{"compound": "monoclinic Cu2RbCsBrCl3", "space_group": "Cm", "method": "r2SCAN meta-GGA", "remark": "without LO-TO splitting", "top zone-centre optical mode [cm^-1]": 237}